We ran r²SCAN on the (11-20) surface plane of Hf2CBi (#194) (5.1 Å film) and found that its mean distance to the closest neighbouring atom is 2.395 Å, its film thickness (nucleus to nucleus) is 4.298 Å and its minimum interatomic distance is 2.153 Å.
We ran GGA-PBEsol on a (10-10) thin film of Nb2RuAl3 (about 13 Å thick (on the ordered crystal's own axes), with Si for the outermost Al) and found that its mean distance to the closest neighbouring atom is 2.590 Å, its thickness between the outermost atoms is 11.82 Å and its dNN between a substituted site and the rest of the film is 2.372 Å.
We ran r²SCAN on the (101) surface plane of Th2Ge (#140) (9.3 Å film) and found that its mean distance to the closest neighbouring atom is 3.071 Å, its film thickness (nucleus to nucleus) is 7.490 Å and its minimum interatomic distance is 2.901 Å.
We ran GGA-PBEsol on the (100) surface of EuRh2Ge2 (I4/mmm) (6.2 Å film) and found that its mean distance to the closest neighbouring atom is 2.553 Å, its film thickness (nucleus to nucleus) is 4.290 Å and its minimum interatomic distance is 2.380 Å.
When the (100) surface of YFeSi (P4/nmm) (8.0 Å film) is calculated with GGA-PBEsol, the mean distance to the closest neighbouring atom is 2.424 Å, the film thickness (nucleus to nucleus) is 6.074 Å and the minimum interatomic distance is 2.274 Å.
We ran r²SCAN on the (001) surface plane of ScTi2Sb (#63) (8.0 Å film) and found that its mean distance to the closest neighbouring atom is 2.822 Å, its film thickness (nucleus to nucleus) is 6.467 Å and its minimum interatomic distance is 2.736 Å.
We ran r²SCAN on the (10-10) surface plane of PdNiIn3 (#164) (3.8 Å film) and found that its mean distance to the closest neighbouring atom is 2.548 Å, its film thickness (nucleus to nucleus) is 3.008 Å and its minimum interatomic distance is 2.338 Å.
When a 2D sheet of MoSTe (#44) (1 layer) is calculated with r2SCAN+rVV10, the mean distance to the closest neighbouring atom is 2.506 Å, the thickness between the outermost atoms is 3.689 Å, the lattice constant a is 3.355 Å and the length of lattice vector b is 5.773 Å.
When the (110) surface of ScCuSnS3 (Cmc21) (10.8 Å film) is calculated with HSE06, the mean distance to the closest neighbouring atom is 2.375 Å, the film thickness (nucleus to nucleus) is 11.00 Å and the minimum interatomic distance is 2.200 Å.
When the (001) surface plane of HfTiN (#12) (19.4 Å film) is calculated with r²SCAN, the mean distance to the closest neighbouring atom is 2.127 Å, the film thickness (nucleus to nucleus) is 17.08 Å and the minimum interatomic distance is 2.050 Å.
When the (11-20) surface plane of GaAl2BP4 (#156) (9.2 Å film) is calculated with HSE06, the mean distance to the closest neighbouring atom is 2.178 Å, the film thickness (nucleus to nucleus) is 8.131 Å and the minimum interatomic distance is 1.885 Å.
We ran HSE06 on the (010) surface plane of InAl2P3 (#9) (17.8 Å film) and found that its mean distance to the closest neighbouring atom is 2.381 Å, its film thickness (nucleus to nucleus) is 16.21 Å and its minimum interatomic distance is 2.306 Å.
When the (10-11) surface plane of RuIr3 (#194) (9.6 Å film) is calculated with r²SCAN, the mean distance to the closest neighbouring atom is 2.610 Å, the film thickness (nucleus to nucleus) is 8.766 Å and the minimum interatomic distance is 2.533 Å.
When the (100) surface plane of YScGa (#62) (7.6 Å film) is calculated with r²SCAN, the mean distance to the closest neighbouring atom is 2.810 Å, the film thickness (nucleus to nucleus) is 6.401 Å and the minimum interatomic distance is 2.653 Å.
We ran r²SCAN on the (001) surface plane of beta-OsP4 (#2) (4.7 Å film) and found that its mean distance to the closest neighbouring atom is 2.226 Å, its film thickness (nucleus to nucleus) is 4.100 Å and its minimum interatomic distance is 2.200 Å.
When the (110) surface of RaF2 (Fm-3m) (9.0 Å film) is calculated with HSE06, the mean distance to the closest neighbouring atom is 2.669 Å, the film thickness (nucleus to nucleus) is 6.601 Å and the minimum interatomic distance is 2.640 Å.
We ran r²SCAN on the (110) surface plane of Zr4AuIn3 (#123) (6.6 Å film) and found that its mean distance to the closest neighbouring atom is 3.038 Å, its film thickness (nucleus to nucleus) is 4.717 Å and its minimum interatomic distance is 2.901 Å.
When the (10-10) surface plane of ZrMoN2 (#157) (15.1 Å film) is calculated with r²SCAN, the mean distance to the closest neighbouring atom is 2.050 Å, the film thickness (nucleus to nucleus) is 13.82 Å and the minimum interatomic distance is 1.817 Å.
When the (101) surface plane of Hg2SiTe4 (#121) (16.7 Å film) is calculated with HSE06, the mean distance to the closest neighbouring atom is 2.592 Å, the film thickness (nucleus to nucleus) is 15.57 Å and the minimum interatomic distance is 2.469 Å.
We ran GGA-PBEsol on the (0001) surface plane of NbCo3 (#166) (14.4 Å film) and found that its mean distance to the closest neighbouring atom is 2.461 Å, its film thickness (nucleus to nucleus) is 12.28 Å and its minimum interatomic distance is 2.398 Å.
When the (10-10) surface plane of Ca3RhIn3Ge2 (#189) (19.0 Å film) is calculated with r²SCAN, the mean distance to the closest neighbouring atom is 2.883 Å, the film thickness (nucleus to nucleus) is 17.86 Å and the minimum interatomic distance is 2.772 Å.
When the (101) surface plane of HfAgGe2 (#129) (10.7 Å film) is calculated with r²SCAN, the mean distance to the closest neighbouring atom is 2.679 Å, the film thickness (nucleus to nucleus) is 10.41 Å and the minimum interatomic distance is 2.599 Å.
When the (100) surface plane of Ca2Pd2Bi (#15) (4.9 Å film) is calculated with r²SCAN, the mean distance to the closest neighbouring atom is 2.785 Å, the film thickness (nucleus to nucleus) is 2.985 Å and the minimum interatomic distance is 2.784 Å.
We ran r²SCAN on the (001) surface plane of YNiGa2 (#63) (6.6 Å film) and found that its mean distance to the closest neighbouring atom is 2.500 Å, its film thickness (nucleus to nucleus) is 5.548 Å and its minimum interatomic distance is 2.398 Å.
We ran r²SCAN on the (11-20) surface of Ga3NPSb (P3m1) (3.7 Å film) and found that its mean distance to the closest neighbouring atom is 2.142 Å, its film thickness (nucleus to nucleus) is 3.064 Å and its minimum interatomic distance is 1.878 Å.
When the (010) surface plane of Hg2Zn3Se4Te (#160) (8.4 Å film) is calculated with HSE06, the mean distance to the closest neighbouring atom is 2.496 Å, the film thickness (nucleus to nucleus) is 7.152 Å and the minimum interatomic distance is 2.398 Å.
We ran HSE06 on the (010) surface plane of BaPdO3 (#12) (5.6 Å film) and found that its mean distance to the closest neighbouring atom is 2.105 Å, its film thickness (nucleus to nucleus) is 4.855 Å and its minimum interatomic distance is 1.958 Å.
When the (110) surface of TiRhCuSn (F-43m) (4.4 Å film) is calculated with r²SCAN, the mean distance to the closest neighbouring atom is 2.542 Å, the film thickness (nucleus to nucleus) is 2.746 Å and the minimum interatomic distance is 2.427 Å.
We ran HSE06 on the (010) surface of Sr2CeO4 (Pbam) (10.3 Å film) and found that its mean distance to the closest neighbouring atom is 2.274 Å, its film thickness (nucleus to nucleus) is 8.819 Å and its minimum interatomic distance is 2.139 Å.
When the (0001) surface of MgMn2F6 (R-3) (10.1 Å film) is calculated with r²SCAN, the mean distance to the closest neighbouring atom is 2.032 Å, the film thickness (nucleus to nucleus) is 6.274 Å and the minimum interatomic distance is 2.005 Å.
When a sheet of SnTaVS6 (Cm) (2 layers) is calculated with r2SCAN+D3(BJ), the mean distance to the closest neighbouring atom is 2.430 Å, the thickness between the outermost atoms is 8.729 Å and the mean interlayer spacing ⟨d⟩ is 5.820 Å.
When the (110) surface plane of CuPtSb (#64) (9.8 Å film) is calculated with r²SCAN, the mean distance to the closest neighbouring atom is 2.591 Å, the film thickness (nucleus to nucleus) is 8.195 Å and the minimum interatomic distance is 2.534 Å.